Computed values

(110)-oriented MnCoPd2 surface (Pmmm, orthorhombic), 6.7 Å slab
functional: DFT-PBE
mean nearest-neighbor separation: 2.611 angstrom
distance between the top and bottom atomic planes of the slab: 4.653 angstrom
smallest interatomic separation: 2.570 angstrom

ZrNb3C4 (R-3m), (11-20) surface, 4.8 Å film
functional: DFT-PBEsol
mean nearest-neighbor separation: 2.169 angstrom
distance between the top and bottom atomic planes of the slab: 3.165 angstrom
smallest interatomic separation: 2.103 angstrom

HfS2 (P63mc, hexagonal), ultrathin sheet, 1L nanosheet
functional: PBE+D3(BJ)
mean nearest-neighbor separation: 2.547 angstrom
vertical height h between the lowest and highest atoms: 2.918 angstrom
lattice parameter a: 3.616 angstrom

(010)-oriented InGa2Al2As5 surface (Cm, monoclinic), 6.2 Å slab
functional: DFT-PBE
mean nearest-neighbor separation: 2.493 angstrom
distance between the top and bottom atomic planes of the slab: 4.789 angstrom
smallest interatomic separation: 2.451 angstrom

(100)-oriented bct Sn surface (I4/mmm, tetragonal), 7.9 Å slab
functional: DFT-PBEsol
mean nearest-neighbor separation: 3.197 angstrom
distance between the top and bottom atomic planes of the slab: 5.897 angstrom
smallest interatomic separation: 3.197 angstrom

(11-20)-oriented CdSiN2 surface (R3m, rhombohedral), 4.7 Å slab
functional: DFT-PBEsol
mean nearest-neighbor separation: 1.806 angstrom
distance between the top and bottom atomic planes of the slab: 3.902 angstrom
smallest interatomic separation: 1.642 angstrom

(110)-oriented α-CuInSe2 surface, 6.2 Å slab
functional: DFT-PBE
mean nearest-neighbor separation: 2.440 angstrom
distance between the top and bottom atomic planes of the slab: 4.588 angstrom
smallest interatomic separation: 2.364 angstrom

CuInSSe (Cc), (010) surface, 8.1 Å film
functional: DFT-PBE
mean nearest-neighbor separation: 2.364 angstrom
distance between the top and bottom atomic planes of the slab: 6.443 angstrom
smallest interatomic separation: 2.225 angstrom

MgIn2, (010)-cut slab, thickness ≈ 9 Å, indexed as {001} in the underlying tetragonal cell, Al substituted for the outermost In
functional: DFT-PBEsol
mean nearest-neighbor separation: 2.896 angstrom
vertical height h between the lowest and highest atoms: 6.363 angstrom
nearest-neighbour separation between a substitutional atom and the host film: 2.927 angstrom

(100)-oriented NbWO4 surface (I-4m2, tetragonal), 6.0 Å slab
functional: DFT-PBE
mean nearest-neighbor separation: 1.959 angstrom
distance between the top and bottom atomic planes of the slab: 5.324 angstrom
smallest interatomic separation: 1.873 angstrom

(10-10)-oriented wurtzite CdSe surface, 3.7 Å slab
functional: DFT-PBEsol
mean nearest-neighbor separation: 2.569 angstrom
distance between the top and bottom atomic planes of the slab: 1.907 angstrom
smallest interatomic separation: 2.569 angstrom

(110)-oriented FeCoB surface (Fmmm, orthorhombic), 5.3 Å slab
functional: DFT-PBEsol
mean nearest-neighbor separation: 2.037 angstrom
distance between the top and bottom atomic planes of the slab: 4.657 angstrom
smallest interatomic separation: 1.971 angstrom

(100)-oriented HfCoNiSi2 surface (I-4m2, tetragonal), 3.7 Å slab
functional: DFT-PBEsol
mean nearest-neighbor separation: 2.239 angstrom
distance between the top and bottom atomic planes of the slab: 3.018 angstrom
smallest interatomic separation: 2.189 angstrom

CrTaO4 (I41md), (110) surface, 7.0 Å film
functional: DFT-r2SCAN
mean nearest-neighbor separation: 1.904 angstrom
distance between the top and bottom atomic planes of the slab: 6.574 angstrom
smallest interatomic separation: 1.846 angstrom

Sr2ZrTiO6 (I4/m), (100) surface, 5.7 Å film
functional: DFT-PBE
mean nearest-neighbor separation: 2.027 angstrom
distance between the top and bottom atomic planes of the slab: 4.833 angstrom
smallest interatomic separation: 1.779 angstrom

2H-WS2 (P63/mmc), sheet, 1 layer
functional: rev-vdW-DF2
mean nearest-neighbor separation: 2.416 angstrom
vertical height h between the lowest and highest atoms: 3.155 angstrom
lattice parameter a: 3.170 angstrom

(11-20)-oriented GaAl3N3P surface (P3m1, trigonal), 6.6 Å slab
functional: DFT-PBE
mean nearest-neighbor separation: 1.904 angstrom
distance between the top and bottom atomic planes of the slab: 6.504 angstrom
smallest interatomic separation: 1.786 angstrom

(11-20)-oriented MoSi3C4 surface (P3m1, trigonal), 7.7 Å slab
functional: DFT-PBEsol
mean nearest-neighbor separation: 1.854 angstrom
distance between the top and bottom atomic planes of the slab: 6.424 angstrom
smallest interatomic separation: 1.774 angstrom

(010)-oriented NiSi surface (Pmmn, orthorhombic), 13.1 Å slab
functional: DFT-PBEsol
mean nearest-neighbor separation: 2.313 angstrom
distance between the top and bottom atomic planes of the slab: 11.39 angstrom
smallest interatomic separation: 2.255 angstrom

In5P3As2 (R3m), (11-20) surface, 6.3 Å film
functional: DFT-PBEsol
mean nearest-neighbor separation: 2.550 angstrom
distance between the top and bottom atomic planes of the slab: 4.849 angstrom
smallest interatomic separation: 2.511 angstrom

(11-20)-oriented wurtzite GaSb surface (P63mc, hexagonal), 8.6 Å slab
functional: DFT-PBEsol
mean nearest-neighbor separation: 2.625 angstrom
distance between the top and bottom atomic planes of the slab: 6.965 angstrom
smallest interatomic separation: 2.608 angstrom

C (R-3m), sheet, 3 layers
functional: rev-vdW-DF2
mean nearest-neighbor separation: 1.423 angstrom
vertical height h between the lowest and highest atoms: 6.814 angstrom
mean interlayer d-spacing: 3.407 angstrom

(010)-oriented YVSi2 surface (Pmc21, orthorhombic), 5.4 Å slab
functional: DFT-PBE
mean nearest-neighbor separation: 2.555 angstrom
distance between the top and bottom atomic planes of the slab: 4.139 angstrom
smallest interatomic separation: 2.409 angstrom

ordered In0.5Ga0.5Se (R3m, rhombohedral), ultrathin sheet, layer count 4
functional: PBE+D3(BJ)
mean nearest-neighbor separation: 2.573 angstrom
vertical height h between the lowest and highest atoms: 29.57 angstrom
mean interlayer d-spacing: 8.148 angstrom

(010)-oriented CdP4 surface (P21/c, monoclinic), 10.2 Å slab
functional: DFT-PBEsol
mean nearest-neighbor separation: 2.297 angstrom
distance between the top and bottom atomic planes of the slab: 8.890 angstrom
smallest interatomic separation: 2.165 angstrom

(110)-oriented B3 AlSb surface, 15.2 Å slab
functional: DFT (LDA)
mean nearest-neighbor separation: 2.633 angstrom
distance between the top and bottom atomic planes of the slab: 13.46 angstrom
smallest interatomic separation: 2.614 angstrom

(111)-oriented K2S surface (Fm-3m, cubic), 16.6 Å slab
functional: DFT (LDA)
mean nearest-neighbor separation: 3.106 angstrom
distance between the top and bottom atomic planes of the slab: 14.55 angstrom
smallest interatomic separation: 3.100 angstrom

(11-20)-oriented GaAl2PAs2 surface (P3m1, trigonal), 4.0 Å slab
functional: DFT-PBEsol
mean nearest-neighbor separation: 2.351 angstrom
distance between the top and bottom atomic planes of the slab: 2.565 angstrom
smallest interatomic separation: 2.294 angstrom

(010)-oriented ordered Zr0.5Ti0.5Si surface (P21/m, monoclinic), 7.4 Å slab
functional: DFT-PBEsol
mean nearest-neighbor separation: 2.493 angstrom
distance between the top and bottom atomic planes of the slab: 5.703 angstrom
smallest interatomic separation: 2.369 angstrom

(100)-oriented NbSiAs surface (P4/nmm, tetragonal), 10.4 Å slab
functional: DFT-PBEsol
mean nearest-neighbor separation: 2.564 angstrom
distance between the top and bottom atomic planes of the slab: 8.691 angstrom
smallest interatomic separation: 2.431 angstrom

(11-20)-oriented Ge3C surface (P-6m2, hexagonal), 7.3 Å slab
functional: DFT-PBE
mean nearest-neighbor separation: 2.117 angstrom
distance between the top and bottom atomic planes of the slab: 7.028 angstrom
smallest interatomic separation: 1.352 angstrom

(010)-oriented ordered W0.75Mo0.25 surface (Immm, orthorhombic), 4.5 Å slab
functional: DFT-PBE
mean nearest-neighbor separation: 2.607 angstrom
distance between the top and bottom atomic planes of the slab: 2.111 angstrom
smallest interatomic separation: 2.605 angstrom